formula	space group	case	method	remark	result
NiAs-type scandium monotelluride	P6₃/mmc	uniaxial strain ∥ [112̄0]: -2.4%	MS1	-	density of states within about 0.2 eV of the Fermi level 0.736 states/eV per atom; mean Fermi velocity 3.365 10⁵ m/s; uniaxial stress, positive in tension -1.490 GPa
Zr₂RuGe₂	P4/mbm	-	HSE06	-	formation energy -0.91 eV per atom
Li₂AgF₃	P3̄m1	1.5 GPa	r2SCANh	-	onset of strong absorption (10 per μm) 5.230 eV; reflectance at 589 nm 6.167 %; refractive index at 589 nm 1.661; extinction coefficient at 589 nm 0.000; refractive index at 193 nm 1.763; extinction coefficient at 193 nm 0.615
PdPtCu₂O₄	P2/m	-	PBEsol	-	density of states within about 0.2 eV of the Fermi level 0.750 states/eV per atom
In₄Al₃Sb₇	R3m	+3% (0001) biaxial strain, out-of-plane dimension fixed	r²SCAN	-	calculated smallest direct gap 0.287 eV
Zn₅Hg₂Se₇	R3m	-	Stillinger-Weber (force field)	-	lowest optical phonon at the zone centre (negative if imaginary) 23.81 cm⁻¹
Ir3Co	I4/mmm	+1% uniaxial strain along [001]	PBEsol	-	uniaxial stress, positive in tension 4.201 GPa
Au₂Ga₂C₃	R3m	-	revTPSS	doubtful: it includes the strain energy of another functional's geometry	formation energy 1.09 eV per atom
RuCuAl	Imma	uniaxial strain ∥ [001]: -0.5%	PBEsol	-	calculated band gap 0.00 eV
C₃I₃As₃	R3̄c	3 GPa	r2SCAN+D3(BJ)	-	volume 25.5 Å³ per atom
LiAg₂InCl₆	R3	at the lattice parameters of LiAg₂BiCl₆	r²SCAN	-	mean distance to the nearest neighbour 2.513 Å; mean distance from the In site to its 6 nearest neighbours 2.555 Å
RhPt₃Cu₂Al₃	Pmm2	-	r²SCAN	-	volume 16.1 Å³ per atom